Computed values

- monoclinic AgPb(SeO3)2 in #15: r2SCAN average net Bader charge per Ag atom 1.03 e, average net Bader charge per Pb atom 1.55 e, average net Bader charge per Se atom 2.02 e, average net Bader charge per O atom -1.10 e